Computed values

Calculations on rhombohedral RuCoNi2Si8 (space group R-3m, #166) with r2SCAN+rVV10 (remark: doubtful: it includes the strain energy of another functional's geometry) yield an E_form of -0.4 eV atom⁻¹. With LDA, we obtain for CuAlGaTe4 (space group P222) an E_form of -0.2 eV atom⁻¹. Calculations on tetragonal Ti5Rh4Al (space group P4/mmm, #123) with r2SCAN+rVV10 yield an E_form of -0.7 eV atom⁻¹. With PBEsol, we obtain for trigonal CaBiF6 (space group P3, #143) an E_form of -2.7 eV atom⁻¹. Calculations on trigonal Pb2In2S3Po2 (space group P-3m1, #164) with rVV10 yield an E_form of -0.4 eV atom⁻¹. Calculations on NbW2Mo4 (space group I4mm) with r2SCAN yield an E_form of 0.0 eV atom⁻¹. Calculations on trigonal SrY2S3 (space group P-3m1, #164) (initial space group P-3m1, form 1) with HSE06 (remark: doubtful: it includes the strain energy of another functional's geometry) yield an E_form of -2.2 eV atom⁻¹. Calculations on tetragonal Ga2Al4P3Sb3 (space group P-4m2, #115) (P-4m2 ordering, 22% unlike pairs) with PBEsol yield an E_form of -0.2 eV atom⁻¹. With PET-OMat-S (machine-learned potential), we obtain for monoclinic Ba4PtAu (space group C2/m, #12) an E_form of -0.6 eV atom⁻¹. With r2SCAN, we obtain for monoclinic Ta4ReTe10 (space group Cm, #8) (remark: doubtful: it includes the strain energy of another functional's geometry) an E_form of -0.3 eV atom⁻¹. Calculations on Nb2PtAg3 (space group Pmm2) with PET-OMat-S (machine-learned potential) yield an E_form of 0.0 eV atom⁻¹. With LDA, we obtain for Zr3Rh2PdAl3 (space group P-62m) (remark: doubtful: it includes the strain energy of another functional's geometry) an E_form of -0.9 eV atom⁻¹.